DFT results

(100) facet of LiF, reaction Li* + F* + Hhfac(g) → Li vacancy + Li(hfac)(g) + HF(g) at a top Li atom (originally bonded to 5 F), A = 1.18 nm² per surface cell by ωB97M-V//r2SCAN+rVV10 (remark: r2SCAN+rVV10 missed its lab check on which materials etch) → overall reaction energy, normalized per atom removed 2.96 eV
Ru(0001) with an adatom, reaction Ru* + 2 HCl(g) + 3 CO(g) → RuCl2(CO)3(g) + H2(g) at the added Ru atom (originally bonded to 3 Ru), 1.57 nm² cell by rev-vdW-DF2//r2SCAN+rVV10 (remark: not checked against measurements; its electronic state is in doubt) → overall reaction energy, normalized per atom removed -3.96 eV
MgCl₂ in its bulk form (R-3m), etch reaction MgCl2(s) + H2(g) → MgHCl(g) + HCl(g) by RPBE//r2SCAN+rVV10 (remark: only r2SCAN+rVV10 has a lab check's verdict) → overall reaction energy, normalized per atom removed 3.25 eV
fluorinated monoclinic ZrO2(-111), with 18.0 F per nm², reaction Zr* + 4 F* + NH3(g) → Zr vacancy + ZrF4(NH3)(g) at a top Zr atom (originally bonded to already come out onto the surface, 6.4 Å from its site, and has 6 F), in a rebuilt form of the surface, 1.33 nm² cell by ωB97M-V//r2SCAN+rVV10 (remark: not checked against measurements; the surface has many rebuilt forms, and lower ones may exist; the surface is metastable, as it has a lower form) → overall reaction energy, normalized per atom removed 1.49 eV